Calculated properties

With harmonic transition-state theory on RPBE//rev-vdW-DF2, we obtain for the loss of one Cl atom from adsorbed SiH₂Cl₂ to the Co(0001) surface, leaving SiH₂Cl* and Cl* (remark: it probably has a faster way to split; only an estimate, as no saddle converged; a reactant or product has no intact minimum) a log10 of the backward rate constant in s⁻¹ (300 °C, per site at unit coverages) of 1.4.
Calculations on BI* + * → B* + I* on Mo(110), with * a surface site with harmonic transition-state theory on optB88-vdW//rev-vdW-DF2 (remark: the same calculation in rev-vdW-DF2 missed its lab check on barriers; no saddle was found on the path) yield a log10 of the backward rate constant in s⁻¹ (300 °C, per site at unit coverages) of 5.0.
With harmonic transition-state theory on optB88-vdW//rev-vdW-DF2, we obtain for the reaction cyclo[CH2CH2CH2CH2CHCH]* → cyclo[CH2CH2CH2CHCHCH]* + H* on Si-terminated C49-TiSi2(021) (axes a < c < b) (remark: the same calculation in rev-vdW-DF2 missed its lab check on barriers; the surface itself rearranges) a log10 of the backward rate constant in s⁻¹ (300 °C, per site at unit coverages) of 6.1.
With harmonic transition-state theory on optB88-vdW//rev-vdW-DF2, we obtain for SiH₃OC(CH₃)(CHC(CH₃)(O))* → acac* + SiH₃* on Ir(111) (acac: acetylacetonate) (remark: the same calculation in rev-vdW-DF2 missed its lab check on barriers; the path may rise further; the barrier may be far too high, as the path may not begin at the reactant's lowest pose; it probably has a faster way to split; only an estimate, as no saddle converged; further bonds break past the saddle) a log10 of the backward rate constant in s⁻¹ (300 °C, per site at unit coverages) of 3.5 and a log10 of the reaction probability per collision from the gas (300 °C) of 0.0.